We ran PBE+D3(BJ) on trigonal BiTaC2 (space group No. 156) and found that its mean density of states in a window of roughly ±0.4 eV centred on EF is 0.329 states/eV per atom.
When rhombohedral TiTaCo8Cu2 (space group No. 160) (uniaxial [0001] strain of -1%) is calculated with GGA-PBEsol, the mean density of states in a window of roughly ±0.4 eV centred on EF is 1.248 states/eV per atom, the spin polarisation of the electronic states near the Fermi level is -47.42 %, the highest spin magnetic moment among all atomic sites is 1.006 Bohr magnetons, the E_strain is 0.995 meV/atom and the uniaxial normal stress (compression negative) is -2.750 GPa.
We ran GGA-PBEsol on monoclinic Nb3AsP2 (space group No. 8) ((010) plane strained biaxially by -1%) (remark: doubtful: the average over energy may be far from the value at the Fermi level itself, and can even change the other way) and found that its mean density of states in a window of roughly ±0.4 eV centred on EF is 0.268 states/eV per atom.
When monoclinic Zr2SnMoSe8 (space group No. 10) is calculated with GGA-PBEsol, the mean density of states in a window of roughly ±0.4 eV centred on EF is 0.417 states/eV per atom.
We ran r²SCAN on hexagonal CaHfFe4 (space group No. 187) (spin-paired calculation) and found that its mean density of states in a window of roughly ±0.4 eV centred on EF is 1.607 states/eV per atom.
When monoclinic Ti7NiSi8 (space group No. 8) ((100) plane strained biaxially by -0.8%) is calculated with GGA-PBEsol, the mean density of states in a window of roughly ±0.4 eV centred on EF is 0.513 states/eV per atom, the E_strain is 1.766 meV/atom and the average in-plane stress (tensile positive) is -2.291 GPa.
We ran GGA-PBEsol on tetragonal VO2 (space group No. 87) (remark: doubtful: the average over energy may be far from the value at the Fermi level itself, and can even change the other way) and found that its mean density of states in a window of roughly ±0.4 eV centred on EF is 0.495 states/eV per atom and its spin polarisation of the electronic states near the Fermi level is 87.94 %.
When Au4In7Bi (space group Amm2) (+1.6% biaxial strain in the (100) plane) is calculated with GGA-PBEsol, the mean density of states in a window of roughly ±0.4 eV centred on EF is 0.363 states/eV per atom.
We ran GGA-PBE on hexagonal TiMo2N3 (space group No. 187) and found that its mean density of states in a window of roughly ±0.4 eV centred on EF is 0.444 states/eV per atom.
We ran GGA-PBEsol on Mg14SnSb (space group Amm2) (-1.6% biaxial strain in the (001) plane) and found that its mean density of states in a window of roughly ±0.4 eV centred on EF is 0.428 states/eV per atom and its average in-plane stress (tensile positive) is -1.505 GPa.
When tetragonal Sr3CuFe2O6 (space group No. 123) is calculated with DFT-LDA, the mean density of states in a window of roughly ±0.4 eV centred on EF is 0.422 states/eV per atom, the spin polarisation of the electronic states near the Fermi level is -55.77 % and the highest spin magnetic moment among all atomic sites is 2.141 Bohr magnetons.
When orthorhombic WCr2B3 (space group No. 38) ((001) plane strained biaxially by +2%) is calculated with r²SCAN, the mean density of states in a window of roughly ±0.4 eV centred on EF is 0.595 states/eV per atom.